We ran DFT-HSE06 on C on Al's site next to La on Al's site in α-Al2O3 (R-3c) (remark: C_Al–La_Al(-3) has rearranged away from the named sites; the host may rearrange around C_Al(-3)) and found that its binding energy (positive if they attract) (C_Al(-3) + La_Al(0) → C_Al–La_Al(-3)) is 0.92 eV.

When a Va_W^0 center in B4WY (Pbam) (W-rich) is calculated with DFT-r2SCAN, the formation energy is 3.42 eV.